crystal	system	method	remark	result
first transition state in the aqueous cleavage of the Zr-O bond of Zr(OH)3-OSi(OH)3 (a cluster model of a silicate of Zr) by HF	3 further explicit waters, etchant at 1 mol/L, a path on which the metal first binds the new group; at this point: Zr-F forms	B3LYP-D4/C-PCM	-	length of the Zr–O bond to the leaving group 2.041 angstrom; imaginary-mode frequency ν$_{i}$ (magnitude) 90 1/cm; internuclear distance of the nascent Zr–F bond 2.859 angstrom; angle between the forming bond and the leaving-group bond 75 degrees
first intermediate in the cleavage of the Zr–O bond of the ZrO$_{2}$ cluster model ZrF$_{3}$-OZr(OH)$_{3}$ by HF$_{2}$⁻ in water	3 further explicit waters, etchant at 1 mol/L, a path on which the metal first binds the new group; at this point: with the bond whole and a new group other than water on the metal	B3LYP-D4/C-PCM	-	length of the Zr–O bond to the leaving group 2.022 angstrom
the third intermediate in the aqueous cleavage of the Zr-O bond of Zr(OH)3-OZr(OH)3 (a cluster model of ZrO2) by H2O2 (keeping its O-O bond)	3 further explicit waters, etchant at 1 mol/L, a path on which the metal first binds the new group; at this point: with the bond whole and a new group other than water on the metal	B3LYP-D4/C-PCM	-	length of the Zr–O bond to the leaving group 2.164 angstrom
first intermediate in the aqueous cleavage of the Zr-O bond of Zr(OH)3-OSi(OH)3 (a cluster model of a silicate of Zr) by HCl	3 further explicit waters, etchant at 1 mol/L, its parts already together, a path on which the metal first binds the new group; at this point: with the bond whole and a new group other than water on the metal	B3LYP-D4/C-PCM	-	length of the Zr–O bond to the leaving group 2.017 angstrom; length of the new Zr-Cl bond 2.577 angstrom; ∠(new bond, bond to LG) 158 degrees
second transition state in the aqueous cleavage of the Zr-O bond of Zr(OH)3-OSi(OH)3 (a cluster model of a silicate of Zr) by F⁻	3 further explicit waters, etchant at 1 mol/L, a path on which the metal first binds the new group; at this point: 2 H transfers	B3LYP-D4/C-PCM	-	length of the Zr–O bond to the leaving group 2.280 angstrom; imaginary-mode frequency ν$_{i}$ (magnitude) 949 1/cm
gaseous Zr(OiPr)3⁺	singlet, cation of: triisopropoxozirconium	ωB97X-D3(BJ)	-	distance from central Zr to ligand O 1.870 angstrom; angle O-Zr-O 112 degrees
first TS on the Zr–O cleavage pathway for F⁻ attack on the ZrO$_{2}$ model cluster Zr(OH)$_{3}$-OZr(OH)$_{3}$ in aqueous solution	3 further explicit waters, etchant at 1 mol/L, a path on which the metal first binds the new group; at this point: Zr-F forms	B3LYP-D4/C-PCM	-	length of the Zr–O bond to the leaving group 2.147 angstrom; imaginary-mode frequency ν$_{i}$ (magnitude) 102 1/cm; internuclear distance of the nascent Zr–F bond 3.163 angstrom; angle between the forming bond and the leaving-group bond 79 degrees
gaseous Zr(OEt)2	name: diethoxozirconium	ωB97X-D3(BJ)	a ground state's spin is unsure	distance from central Zr to ligand O 1.903 angstrom; angle O-Zr-O 126 degrees
aqueous ZrF3-OZr(OH)3	before any attack on the bond shown by the dash	B3LYP-D4/C-PCM	-	length of the Zr–O bond to the leaving group 1.915 angstrom
the transition state of the gas-phase reaction Zr(N(CH3)2)4 + HOSiH2OSiH2OH → Zr(OSiH2OSiH2OH)(N(CH3)2)3 + HN(CH3)2	singlet path; path: proton relay through the neighboring OH; second reactant: a molecular model of a pair of neighbouring silanols; surface modeled: silica	ωB97X-D3(BJ)	-	distance between the Zr and O atoms of the bond being made 2.43 angstrom; Mayer bond order (MBO) of the Zr–O bond being formed 0.25; distance between the H and N atoms of the bond being made 1.46 angstrom; Mayer bond order (MBO) of the H–N bond being formed 0.30; distance between the H and O atoms of the bond being made 1.86 angstrom; Mayer bond order (MBO) of the H–O bond being formed 0.11
second saddle point along the reaction path for Zr–O bond rupture by HF in water-solvated Zr(OH)$_{2}$F-OZr(OH)$_{3}$ (cluster model for ZrO$_{2}$)	3 further explicit waters, etchant at 1 mol/L, a path on which the metal first binds the new group; at this point: Zr-O breaks	B3LYP-D4/C-PCM	-	length of the Zr–O bond to the leaving group 3.067 angstrom; imaginary-mode frequency ν$_{i}$ (magnitude) 37 1/cm
fourth intermediate in the aqueous cleavage of the Zr-O bond of Zr(OH)3-OZr(OH)3 (a cluster model of ZrO2) by H3PO4	3 further explicit waters, etchant at 1 mol/L, a path on which the metal first binds the new group; at this point: with the bond whole and a new group other than water on the metal	B3LYP-D4/C-PCM	-	length of the Zr–O bond to the leaving group 2.190 angstrom
second transition state for Zr–O bond breaking in ZrO$_{2}$ wet etching by aqueous Cl⁻ (cluster model Zr(OH)$_{3}$-OZr(OH)$_{3}$)	3 further explicit waters, etchant at 1 mol/L, a path on which the metal first binds the new group; at this point: Zr-O breaks	B3LYP-D4/C-PCM	-	length of the Zr–O bond to the leaving group 3.152 angstrom; imaginary-mode frequency ν$_{i}$ (magnitude) 81 1/cm
TS3 for Zr–O bond cleavage in ZrF$_{3}$-OZr(OH)$_{3}$ (ZrO$_{2}$ cluster model) by aqueous HF$_{2}$⁻	3 further explicit waters, etchant at 1 mol/L, a path on which the metal first binds the new group; at this point: 2 H transfers	B3LYP-D4/C-PCM	-	length of the Zr–O bond to the leaving group 2.063 angstrom; imaginary-mode frequency ν$_{i}$ (magnitude) 575 1/cm
the second intermediate in the aqueous cleavage of the Zr-O bond of Zr(OH)3-OSi(OH)3 (a cluster model of a silicate of Zr) by H3PO4	3 further explicit waters, etchant at 1 mol/L, a path on which the metal first binds the new group; at this point: with the bond whole and a new group other than water on the metal	B3LYP-D4/C-PCM	-	length of the Zr–O bond to the leaving group 2.309 angstrom
reaction of ZrCl$_{4}$ with CH$_{3}$OH to form Zr(CH$_{3}$O)Cl$_{3}$ and HCl in the gas phase	-	ωB97X-D3(BJ)	-	newly formed Zr–O bond distance in product 1 1.87 angstrom; Mayer bond order of the new Zr-O bond in the first product 1.06; Zr Hirshfeld charge (first product) 0.69 e; H-Cl bond length in the second product (bond formed by the reaction) 1.28 angstrom; Mayer bond order between the newly bonded H and Cl atoms in the second product 0.99
the second transition state in the aqueous cleavage of the Zr-O bond of Zr(OH)2F-OZr(OH)3 (a cluster model of ZrO2) by HCl	3 further explicit waters, etchant at 1 mol/L, its parts already together, a path on which the metal first binds the new group; at this point: Zr-O breaks	B3LYP-D4/C-PCM	-	length of the Zr–O bond to the leaving group 3.283 angstrom; imaginary-mode frequency ν$_{i}$ (magnitude) 84 1/cm
gaseous Zr(OMe)3(SMe)	-	PBE0-D3(BJ)	-	R(Zr-O), central atom-ligand 1.909 angstrom; R(Zr-S), central atom-ligand 2.464 angstrom; intrinsic atomic orbital partial charge on the central zirconium 1.48 e; q(Zr) of the central atom from Bader analysis 2.53 e
second saddle point along the reaction path for Zr–O bond rupture by H$_{3}$PO$_{4}$ in water-solvated ZrF$_{3}$-OZr(OH)$_{3}$ (cluster model for ZrO$_{2}$)	3 further explicit waters, etchant at 1 mol/L, a path on which the metal first binds the new group; at this point: 2 H transfers	B3LYP-D4/C-PCM	-	length of the Zr–O bond to the leaving group 2.024 angstrom; imaginary-mode frequency ν$_{i}$ (magnitude) 633 1/cm
transition state in the aqueous cleavage of the Zr-O bond of Zr(OH)3-OZr(OH)3 (a cluster model of ZrO2) by water (helped by NH3)	3 further explicit waters, etchant at 1 mol/L, hydrolysis; at this point: Zr-O breaks	B3LYP-D4/C-PCM	-	length of the Zr–O bond to the leaving group 3.136 angstrom; imaginary-mode frequency ν$_{i}$ (magnitude) 103 1/cm
third transition state in the aqueous cleavage of the Zr-O bond of ZrF3-OZr(OH)3 (a cluster model of ZrO2) by HF with H3O⁺	3 further explicit waters, etchant at 1 mol/L, its parts already together, a path on which the metal first binds the new group; at this point: Zr-O breaks	B3LYP-D4/C-PCM	-	length of the Zr–O bond to the leaving group 3.040 angstrom; imaginary-mode frequency ν$_{i}$ (magnitude) 100 1/cm
gaseous ZrOI	name: iodooxozirconium	ωB97X-D3(BJ)	-	Zr–O interatomic distance 1.719 angstrom; Zr–I interatomic distance 2.691 angstrom; I–Zr–O valence angle 113 degrees
TS1 for Zr-O cleavage of Zr(OH)$_{3}$-OZr(OH)$_{3}$ (ZrO$_{2}$ cluster model) by HF + H$_{3}$O⁺ in aqueous solution	3 further explicit waters, etchant at 1 mol/L, its parts already together, a path on which the metal first binds the new group; at this point: Zr-F forms	B3LYP-D4/C-PCM	-	length of the Zr–O bond to the leaving group 2.131 angstrom; imaginary-mode frequency ν$_{i}$ (magnitude) 115 1/cm; internuclear distance of the nascent Zr–F bond 3.049 angstrom; angle between the forming bond and the leaving-group bond 76 degrees
gaseous Zr(OEt)4	-	PBE0-D3(BJ)	-	R(Zr-O), central atom-ligand 1.926 angstrom; intrinsic atomic orbital partial charge on the central zirconium 1.60 e; q(Zr) of the central atom from Bader analysis 2.65 e
gaseous Zr(OH)	-	PBE0-D3(BJ)	-	R(Zr-O), central atom-ligand 1.857 angstrom; intrinsic atomic orbital partial charge on the central zirconium 0.27 e; q(Zr) of the central atom from Bader analysis 0.65 e
gaseous Zr(OMe)4	name: tetramethoxozirconium	ωB97X-D3(BJ)	-	distance from central Zr to ligand O 1.932 angstrom; minimum bond angle θ(O–Zr–O) 109 degrees; largest ∠O–Zr–O 110 degrees
second transition state for Zr–O bond breaking in ZrO$_{2}$ wet etching by aqueous F⁻ (cluster model Zr(OH)$_{3}$-OZr(OH)$_{3}$)	3 further explicit waters, etchant at 1 mol/L, a path on which the metal first binds the new group; at this point: Zr-O breaks	B3LYP-D4/C-PCM	-	length of the Zr–O bond to the leaving group 3.326 angstrom; imaginary-mode frequency ν$_{i}$ (magnitude) 86 1/cm
third intermediate in the aqueous cleavage of the Zr-O bond of ZrF3-OZr(OH)3 (a cluster model of ZrO2) by HF2⁻	3 further explicit waters, etchant at 1 mol/L, a path on which the metal first binds the new group; at this point: with the bond whole and a new group other than water on the metal	B3LYP-D4/C-PCM	-	length of the Zr–O bond to the leaving group 2.168 angstrom
gaseous Zr(OtBu)	name: (tert-butoxo)zirconium	ωB97X-D3(BJ)	-	Zr–O interatomic distance 1.855 angstrom
gaseous Zr(OiPr)3⁻	singlet, anion of: triisopropoxozirconium	ωB97X-D3(BJ)	-	distance from central Zr to ligand O 1.964 angstrom; minimum bond angle θ(O–Zr–O) 120 degrees; largest ∠O–Zr–O 121 degrees
gaseous Zr(OMe)3(SMe)⁺	doublet, cation of: (methanethiolato)trimethoxozirconium	ωB97X-D3(BJ)	-	distance from central Zr to ligand O 1.895 angstrom; Zr–S interatomic distance 2.659 angstrom; minimum bond angle θ(O–Zr–O) 114 degrees; largest ∠O–Zr–O 116 degrees; min ∠O-Zr-S 100 degrees; widest O–Zr–S angle 107 degrees
gaseous ZrOBr2⁻	doublet, anion of: dibromooxozirconium	ωB97X-D3(BJ)	-	Zr–O interatomic distance 1.758 angstrom; distance from central Zr to ligand Br 2.614 angstrom; angle Br-Zr-Br 129 degrees; min ∠Br-Zr-O 115 degrees; widest Br–Zr–O angle 116 degrees